Computed values

Compound; Space group; System; Method; Remark; Result; measured
PbMgSnSe3; Imm2, orthorhombic; -; DFT (PBEsol); doubtful: the gap is so narrow that the bands may be inverted; effective mass of electrons 0.18 m_0; -
RbFeSe2; C2/c, monoclinic; -; DFT (PBEsol); -; formation energy per atom -0.71 eV atom⁻¹; -
TiNi2Al9; P-1, triclinic; -; HSE06 hybrid DFT; -; calculated VBM–CBM gap 0.00 eV; -
K2LiP; R3m; -; DFT (PBEsol); -; effective mass of electrons 0.14 m_0; -
LaZnAl; Imm2, orthorhombic; -; r2SCAN meta-GGA; -; mean atomic volume 23.0 Å^3/atom; -
wurtzite ZnS; -; under biaxial strain of +2% in the (10-10) plane; DD-RSH-CAM; -; calculated VBM–CBM gap 3.74 eV; unstrained ZnS (2H, P63mc): band gap 3.91 eV (2 K, gap at Gamma)
NbRhCo2Ni2; Imm2, orthorhombic; -; HSE06 hybrid DFT; doubtful: the run may have ended in a false, metastable or unconverged electronic or spin state; formation energy per atom -0.27 eV atom⁻¹; -
CuV2O6; P-1, triclinic; -0.5% [001] uniaxial strain; DFT (PBEsol); -; wavenumber of the lowest-lying optical phonon at the Brillouin zone centre (negative if imaginary) 100.5 cm-1; -
LuNiF6; R-3, rhombohedral; -; DFT (PBEsol); -; "mass per unit volume 5.161 g cm⁻³; ⟨d_NN⟩ 1.896 Å; lattice parameter a 5.302 Å; unit cell dimension c 13.78 Å; Ni-site bond length averaged over the 6 nearest neighbours 1.864 Å"; -
Au2SiSb; R-3m; -; PET-OMAD-S (machine-learned potential); without LO-TO splitting; maximum zone-center phonon frequency (no LO-TO splitting) 252 cm-1; -
LaIrSb; P63/mmc, hexagonal; with the lattice vectors of LaNiSb; HSEsol+SOC; -; electronic density of states near the Fermi level (within about 0.2 eV) 0.798 states/eV per atom; -
WAlO4; Cmmm, orthorhombic; -; DFT (PBEsol); without LO-TO splitting; maximum zone-center phonon frequency (no LO-TO splitting) 868 cm-1; -